Simulation summary

[r2SCAN meta-GGA] Ca2Rh4ZnGa3 in P-4m2: plasma frequency ω_p = 3.59 eV, √⟨v_F²⟩ = 5.29 ×10⁵ m/s, ρλ = 21.0 ×10⁻¹⁶ Ω m², minimum plasma energy ħω_p = 2.94 eV, max. plasma freq. = 3.88 eV, ρ_0λ along the best axis = 18.3 ×10⁻¹⁶ Ω m²
[r2SCAN meta-GGA] FePdAl2 in P4/mmm: Im ε_inter at ħω = 0.5 eV = 31, Im ε_inter at ħω = 0.75 eV = 22, Im ε_inter at ħω = 1 eV = 21, Im ε_inter at ħω = 1.25 eV = 18, Im ε_inter at ħω = 1.5 eV = 17, Im ε_inter at ħω = 2 eV = 20
[r2SCAN meta-GGA] Mn2PuSe4 in Cmcm: electric field gradient (EFG) V_zz at manganese nuclei = -2.94 ×10²¹ V/m², EFG asymmetry (Mn) = 0.06, absolute value of eQV_zz/h at the manganese nucleus = 23.5 MHz, highest pure quadrupole resonance frequency of manganese = 7.04 MHz
[r²SCAN shifted to the HSE06 gap] Na4IrSbO6 in C2: n(0) = 1.95, ε_∞ = 3.81, real refractive index (589 nm) = 2.01, birefringence in the long-wavelength limit = 0.154, optical anisotropy Δn (589 nm) = 0.188, Abbe number = 21